Calculated properties

When Hf substituting for Ti in Ti2Pt3Ni3 (Pmmm) (1 in 8) is calculated with r2SCAN+rVV10 (remark: doubtful: it includes the strain energy of another functional's geometry), the substitutional energy is -0.4 eV.
When Se substituting for N (5-fold site) in Rb2N3I (#127) (site fraction 1/12) is calculated with r2SCAN meta-GGA, the substitutional energy is 2.0 eV.